Simulation summary

- clean Cu(100) surface, C atom (in C5MoO5; bonded to O and Mo, and to Cu of the surface; one of 4 alike) of reacted Mo(CO)6 (split into C5MoO5 (on Cu) and CO (on Cu)), surface coverage 0.99 nm⁻²: r2SCAN ΔSCF on r2SCAN+rVV10 geometries (remark: not checked against measurements; other products may be lower) core-level C 1s binding-energy shift (relative to C bonded to O and Mo in gaseous hexacarbonylmolybdenum, after adding the adsorbate-free surface's work function) -2.84 eV, initial-state part of the C 1s shift (relative to C bonded to O and Mo in gaseous hexacarbonylmolybdenum, after adding the adsorbate-free surface's work function) -0.16 eV, final-state (screening) part of the C 1s shift (relative to C bonded to O and Mo in gaseous hexacarbonylmolybdenum, after adding the adsorbate-free surface's work function) -2.68 eV
- V_O near the interface of SiO<sub>2</sub> on Si<sub>0.75</sub>Ge<sub>0.25</sub>(110), Si<sub>0.75</sub>Ge<sub>0.25</sub> lattice-matched in plane to Si, at a depth of 0.3 Å in amorphous SiO<sub>2</sub> from interface 1, 2-fold coordinated by Si: HSE06 hybrid DFT (remark: one site in one model; one charge is only metastable; includes a wider rearrangement of the stack; this method missed its lab check; includes rebonding) vertical level above valence band of Si0.75Ge0.25 (charge -1 to 0) -0.12 eV, relaxation energy after the vertical transition (charge -1 to 0) 2.74 eV, mass-weighted displacement ΔQ between the charge states (0/-1) 15.8 amu^½ Å
- H<sub>3</sub>PO<sub>4</sub>-mediated aqueous cleavage of the Si-O bond of SiF-O at one corner of the Si<sub>6</sub>O<sub>9</sub> triangular-prism cluster, on its lateral edge, with H at the remaining corners (SiO<sub>2</sub> model), 3 added explicit waters, c(etchant) = 1 mol/L, along the associative path: LC-ωPBE-D3(BJ)/SMD//B3LYP-D4 (remark: this method missed its lab check; the vibrations don't confirm a saddle) Gibbs energy barrier at 25 °C (largest rise from the reactants or any minimum reached first) 65.0 kJ/mol, log10 of the Eyring rate per bond in s⁻¹ (25 °C, 1 mol/L of etchant) 1.4
- gas-phase reaction SiH[N(CH<sub>3</sub>)<sub>2</sub>]3 + SiH<sub>2</sub>Cl<sub>2</sub> → SiHCl[N(CH<sub>3</sub>)<sub>2</sub>]2 + SiH<sub>2</sub>ClN(CH<sub>3</sub>)<sub>2</sub>: ωB97M-V//ωB97X-D3(BJ) (remark: not checked against measurements) reaction enthalpy at 298 K -20.7 kJ/mol, Gibbs energy of reaction at 100 °C and 1 bar -27.8 kJ/mol, Gibbs energy of reaction at 200 °C and 1 bar -29.5 kJ/mol, Gibbs energy of reaction at 300 °C and 1 bar -31.1 kJ/mol, Gibbs energy of reaction at 400 °C and 1 bar -32.7 kJ/mol